Computed values

r²SCAN+rVV10 predicts that the reaction [C6H5N]H* + SiH2(NEt2)2 → [C6H5N]SiH2(NEt2)* + HNEt2 (SiH2(NEt2)2 = bis(diethylamino)silane) at a full inhibitor layer of aniline (bound by aniline → C6H6N* + ½ H2; 2.7 per nm²) on clean W(110) surface (simulation cell cross-section 1.48 nm²) (remark: not checked against measurements; an unconfirmed saddle) has an energy of the transition state with respect to the separated reactants of 0.78 eV and an activation energy Ea referenced to the adsorbed state of 1.65 eV. rev-vdW-DF2//r²SCAN+rVV10 gives the reaction [C6H6N]* + Ru(EtCp)(NC4H4) → EtCp* + [C6H6N]Ru(NC4H4) (Ru(EtCp)(NC4H4) = (ethylcyclopentadienyl)(pyrrolyl)ruthenium) at a full inhibitor layer of aniline (bound by aniline → C6H6N* + ½ H2; 4.5 per nm²) on clean TiN(100) surface (simulation cell cross-section 1.78 nm²) (remark: not checked against measurements; from a constrained structure, not a true saddle) an energy of the transition state with respect to the separated reactants of 6.28 eV. r²SCAN+rVV10 gives the reaction Ru(dmpd)2 → Ru(dmpd)* + dmpd* (Ru(dmpd)2 = bis(2,4-dimethylpentadienyl)ruthenium) at a full inhibitor layer of aniline (bound by aniline → C6H6N* + ½ H2; 5.4 per nm²), less one molecule per cell, on clean Cu(111) surface (simulation cell cross-section 1.48 nm²) (remark: not checked against measurements; a surface atom is drawn up, over an unknown barrier; from a constrained structure, not a true saddle; the inhibitors move aside, over an unknown barrier) an energy of the transition state with respect to the separated reactants of 3.06 eV, an activation energy Ea referenced to the adsorbed state of 3.64 eV and a change in transition-state energy on inhibition, inhibited minus uninhibited, most favourable site on each surface of 2.76 eV. r²SCAN+rVV10 predicts that the reaction [C2H6N]* + Ru(EtCp)2 → EtCp* + [C2H6N]Ru(EtCp) (Ru(EtCp)2 = bis(ethylcyclopentadienyl)ruthenium) at a full inhibitor layer of (dimethylamino)trimethylsilane (bound by SiMe3(NMe2) → SiC3H9* + C2H6N*; 0.7 per nm²) on dried amorphous SiO2, with strained, exposed Si and 1.4 free OH per nm² (1.45 nm² cell) (remark: not checked against measurements; a higher saddle may lie on the way; from a constrained structure, not a true saddle; one patch of a glass that a learned potential made; the slab has a lower form) has an energy of the transition state with respect to the separated reactants of 3.32 eV and an activation energy Ea referenced to the adsorbed state of 4.37 eV. rev-vdW-DF2//r²SCAN+rVV10 predicts that the reaction Ru(tmm)(CO)3 → C7H5O3Ru* + H* (by C-H scission; Ru(tmm)(CO)3 = tricarbonyl(trimethylenemethane)ruthenium) at a full inhibitor layer of benzenethiol (bound by PhSH → C6H5S* + ½ H2; 1.9 per nm²) on clean Ru(0001) surface (simulation cell cross-section 1.57 nm²) (remark: not checked against measurements; the inhibitors move aside, over an unknown barrier; the top may be a constrained point on the way into the layer) has an energy of the transition state with respect to the separated reactants of 0.70 eV, an activation energy Ea referenced to the adsorbed state of 1.21 eV and a change in transition-state energy on inhibition, inhibited minus uninhibited, most favourable site on each surface of 3.73 eV. ωB97M-V//r²SCAN+rVV10 predicts that the reaction Mo(NtBu)2(NMe2)* + H2 → MoH(NtBu)2* + HNMe2 on amorphous HfO2 surface with 6.7 OH groups per nm² after bis(tert-butylimido)bis(dimethylamido)molybdenum reacts with O-H* to form O-Mo(NtBu)2(NMe2)* and release dimethylamine (simulation cell cross-section 2.39 nm²) (remark: not checked against measurements; one patch of a glass that a learned potential made) has an energy of the transition state with respect to the separated reactants of 1.31 eV, a reaction energy before product desorption, relative to the separated reactants of -0.30 eV, an overall reaction energy, separated reactants to separated products of 0.66 eV and a reaction energy for desorption of the gaseous product of 0.95 eV.